Computed values

compound & space group & system & method & remark & result \\
\hline
LiAgTa$_2$O$_6$ & R3, rhombohedral & -1% isotropic strain within the (0001) plane & MACE-MPA-0 (machine-learned potential) & - & strain energy per atom 1.719 meV/atom; average in-plane normal stress (+ tensile, − compressive) -2.366 GPa \\
PtS2 & P-3m1 & +1% biaxial strain in the (0001) plane & LDA & - & strain energy per atom 2.833 meV/atom; average in-plane normal stress (+ tensile, − compressive) 2.735 GPa \\
SnBi$_2$Te$_4$ & I$\bar{4}$m2, tetragonal & uniaxially strained by +1% along [001], zero transverse strain & PBE & - & strain energy per atom 0.816 meV/atom; applied uniaxial stress (σ > 0 for tension) 0.750 GPa \\
TiSTe & - & two-dimensional structure, +3% uniaxial strain along the shortest lattice vector, other dimensions fixed & r2SCAN+SOC & - & strain energy per atom 6.424 meV/atom; uniaxial membrane stress (negative in compression) 1.835 N/m \\
Ga$_3$PAs$_2$ & Pmm2, orthorhombic & +3% biaxial (100) strain at constant perpendicular cell length & PBEsol & - & strain energy per atom 19.49 meV/atom; average in-plane normal stress (+ tensile, − compressive) 4.729 GPa \\
delta-MoN & P63mc & -3% uniaxial strain along [0001], other dimensions held & PBEsol & - & strain energy per atom 23.25 meV/atom; applied uniaxial stress (σ > 0 for tension) -25.51 GPa \\
wurtzite InN & P6$_3$mc, hexagonal & uniaxially strained by +3% along [0001] & r2SCAN & - & strain energy per atom 7.905 meV/atom; applied uniaxial stress (σ > 0 for tension) 5.641 GPa \\
4H-ZnS & P6$_3$mc, hexagonal & +1.5% isotropic strain within the (0001) plane & PET-OMat-S+D3(BJ) (machine-learned potential) & - & strain energy per atom 4.101 meV/atom; average in-plane normal stress (+ tensile, − compressive) 2.234 GPa \\
Ga$_2$AlP$_3$ & P3m1, trigonal & +2% isotropic strain within the (0001) plane & GFN1-xTB (tight binding) & - & strain energy per atom 7.851 meV/atom; average in-plane normal stress (+ tensile, − compressive) 2.801 GPa \\
CsPbBrCl$_2$ perovskite & P4/mmm, tetragonal & uniaxially strained by +1.5% along [001] & PET-MAD-S 1.6 (machine-learned potential) & - & strain energy per atom 1.211 meV/atom; applied uniaxial stress (σ > 0 for tension) 0.672 GPa \\
ordered Sc$_{0.75}$In$_{0.25}$N & R$\bar{3}$m, rhombohedral & uniaxially strained by -0.75% along [1$\bar{1}$00] & WC & - & strain energy per atom 0.751 meV/atom; applied uniaxial stress (σ > 0 for tension) -2.751 GPa \\
zincite (ZnO) & - & uniaxially strained by +2% along [11$\bar{2}$0] & PBE & - & strain energy per atom 1.731 meV/atom; applied uniaxial stress (σ > 0 for tension) 2.312 GPa \\
SiO2 & P6222 & -2.25% uniaxial strain along [0001] & non-SCC DFTB (tight binding) & - & strain energy per atom 1.965 meV/atom; applied uniaxial stress (σ > 0 for tension) -2.074 GPa \\
Ba$_2$TiSnO$_6$ & P4/mmm, tetragonal & +2% biaxial (001) strain at constant perpendicular cell length & r2SCAN & - & strain energy per atom 11.74 meV/atom; average in-plane normal stress (+ tensile, − compressive) 7.110 GPa \\
W$_2$MoSi$_6$ & C222, orthorhombic & -1% isotropic strain within the (001) plane & PET-OMAD-S (machine-learned potential) & - & strain energy per atom 3.349 meV/atom; average in-plane normal stress (+ tensile, − compressive) -4.126 GPa \\
B$_2$NP & P3m1, trigonal & +2% isotropic strain within the (11$\bar{2}$0) plane & PBE & - & strain energy per atom 11.61 meV/atom; average in-plane normal stress (+ tensile, − compressive) 10.17 GPa \\
TlScS$_2$ & P6$_3$/mmc, hexagonal & -1% isotropic strain within the (0001) plane & PET-OMAD-S (machine-learned potential) & - & strain energy per atom 1.446 meV/atom; average in-plane normal stress (+ tensile, − compressive) -1.053 GPa \\
Cs2SnBrI5 & I4mm & +2.4% biaxial strain in the (001) plane & PBE+D3 & - & strain energy per atom 2.690 meV/atom; average in-plane normal stress (+ tensile, − compressive) 0.368 GPa \\
AlB$_7$N$_8$ & Cm, monoclinic & +2% isotropic strain within the (001) plane & PBE & - & strain energy per atom 12.77 meV/atom; average in-plane normal stress (+ tensile, − compressive) 15.58 GPa \\
Zn2SSe & Pmn21 & +1.6% biaxial strain in the (010) plane, other dimensions held & vdW-DF-cx & - & strain energy per atom 4.729 meV/atom; average in-plane normal stress (+ tensile, − compressive) 2.187 GPa \\
PdHg$_2$Zn & Pmm2, orthorhombic & +1.5% isotropic strain within the (001) plane & optB88-vdW & doubtful & strain energy per atom 1.896 meV/atom \\
ordered WSe$_{0.25}$S$_{1.75}$ & Cm, monoclinic & -2.4% isotropic strain within the (100) plane & GFN1-xTB (tight binding) & - & strain energy per atom 15.18 meV/atom; average in-plane normal stress (+ tensile, − compressive) -6.149 GPa \\
NaBaIn$_2$GaP$_4$ & P$\bar{4}$2m, tetragonal & uniaxially strained by -4.5% along [001] & PBE & - & strain energy per atom 5.976 meV/atom; applied uniaxial stress (σ > 0 for tension) -1.435 GPa \\
cubic perovskite BaTiO$_3$ & - & -2% isotropic strain within the (001) plane & LDA & - & strain energy per atom 12.83 meV/atom; average in-plane normal stress (+ tensile, − compressive) -8.575 GPa \\
PbSiS3 & R3c & +2% uniaxial strain along [0001] & PBEsol & - & strain energy per atom 0.390 meV/atom; applied uniaxial stress (σ > 0 for tension) 0.248 GPa \\
WCrB8 & C2/m & +1.6% biaxial strain in the (010) plane & PET-OMat-S (machine-learned potential) & - & strain energy per atom 9.232 meV/atom; average in-plane normal stress (+ tensile, − compressive) 11.18 GPa \\
Eu$_2$MgO$_3$ & Immm, orthorhombic & -2.4% biaxial (010) strain at constant perpendicular cell length & MACE-MPA-0 (machine-learned potential) & - & strain energy per atom 14.77 meV/atom; average in-plane normal stress (+ tensile, − compressive) -7.541 GPa \\
cubic antiperovskite Li$_3$OCl & - & +0.75% isotropic strain within the (111) plane & r2SCAN & - & strain energy per atom 0.477 meV/atom; average in-plane normal stress (+ tensile, − compressive) 0.994 GPa \\
InGaNSb & R3m, rhombohedral & +1.6% isotropic strain within the (10$\bar{1}$0) plane & SevenNet-l3i5 (machine-learned potential) & - & strain energy per atom 2.449 meV/atom; average in-plane normal stress (+ tensile, − compressive) 1.060 GPa \\
Zr3TiO8 & C222 & -0.75% biaxial strain in the (100) plane & PBEsol & - & strain energy per atom 0.958 meV/atom; average in-plane normal stress (+ tensile, − compressive) -1.342 GPa \\
ordered Mg$_{0.5}$Cd$_{0.5}$F$_2$ & Cmmm, orthorhombic & +0.5% isotropic strain within the (001) plane & PBEsol & - & strain energy per atom 0.147 meV/atom; average in-plane normal stress (+ tensile, − compressive) 0.690 GPa \\
Sr$_3$HfTiO$_7$ & I4mm, tetragonal & uniaxially strained by +1.2% along [100] & PBEsol & - & strain energy per atom 1.501 meV/atom; applied uniaxial stress (σ > 0 for tension) 3.086 GPa \\